Calculated properties

Formula  Symmetry  Case  Theory  Remark  Result
cubic Sr2Si  Fm-3m  (110) surface  r²SCAN  -  γ_surf 0.59 J/m2
triclinic MoZr₂O₆  P1̄  -  r2SCAN+U  the magnetic order is undecided  largest atom-resolved magnetic moment 1.15 μ_B; net magnetization 0.23 T; energetic preference for ferromagnetism over the lowest-lying alternative ordering 0.0 meV per magnetic atom
triclinic Fe₄Li₅Si₆O₂₀  P1  -  r2SCAN+U  -  bulk modulus B 79 GPa
orthorhombic ThNiO₃  Pnma  -  r2SCAN+U  -  shear modulus 74 GPa; Young's modulus 195 GPa